Simulation summary

MACE-MPA-0 (machine-learned potential) predicts that Fe2NiPt4In (Fmmm) has a transverse speed of sound in a polycrystal of 2.124 km/s and an elastic Debye temperature of 288.4 K. PET-OMat-S (machine-learned potential) predicts that Hf4Pt2NiPdGe4 (Cm) has a transverse speed of sound in a polycrystal of 2.296 km/s and an elastic Debye temperature of 287.4 K. SevenNet-l3i5 (machine-learned potential) gives La4Ni4FeRu3Al8 (I-42m) a transverse speed of sound in a polycrystal of 2.000 km/s and an elastic Debye temperature of 256.4 K. r2SCAN predicts that Cd2Al3InO8 (R-3m) has a transverse speed of sound in a polycrystal of 3.457 km/s and an elastic Debye temperature of 515.1 K. PET-MAD-S 1.6+D3(BJ) (machine-learned potential) predicts that ordered Ba0.5Sr0.5PtTe (Imm2) has a transverse speed of sound in a polycrystal of 1.780 km/s and an elastic Debye temperature of 196.5 K. GFN1-xTB (tight binding) predicts that ordered In0.25Al0.75As0.5P0.5 (Pmm2) has a transverse speed of sound in a polycrystal of 2.675 km/s and an elastic Debye temperature of 315.7 K. PBEsol gives ZrMnGe (I4/mmm) a transverse speed of sound in a polycrystal of 3.372 km/s and an elastic Debye temperature of 444.3 K. r2SCAN gives Ba3Hf3AsP5 (Cm) a transverse speed of sound in a polycrystal of 2.702 km/s and an elastic Debye temperature of 305.4 K. SevenNet-l3i5 (machine-learned potential) gives Co6Mg3Al2Si (Immm) a transverse speed of sound in a polycrystal of 3.277 km/s and an elastic Debye temperature of 475.2 K. MACE-MPA-0 (machine-learned potential) gives Zr3ScFeCo3 (C2/c) a transverse speed of sound in a polycrystal of 2.581 km/s and an elastic Debye temperature of 342.3 K. r2SCAN predicts that ordered Y3Mg1.5Zn0.5Ga (Cm) has a transverse speed of sound in a polycrystal of 2.711 km/s and an elastic Debye temperature of 307.3 K. SevenNet-0 (machine-learned potential) gives Pt2Co3Rh5Ni6 (Fmm2) a transverse speed of sound in a polycrystal of 2.384 km/s and an elastic Debye temperature of 342.8 K. SevenNet-0 (machine-learned potential) gives Hf4Zr2CO2 (C2/m) a transverse speed of sound in a polycrystal of 1.885 km/s and an elastic Debye temperature of 251.8 K. PBEsol gives lanthanum yttrium oxide (LaYO3) (C2/m) a transverse speed of sound in a polycrystal of 2.751 km/s and an elastic Debye temperature of 375.4 K. SevenNet-0 (machine-learned potential) predicts that NiAgCuAl4 (Pm) has a transverse speed of sound in a polycrystal of 1.845 km/s and an elastic Debye temperature of 253.7 K. PBEsol predicts that K4NiPdTe4 (C2/m) has a transverse speed of sound in a polycrystal of 1.504 km/s and an elastic Debye temperature of 159.5 K.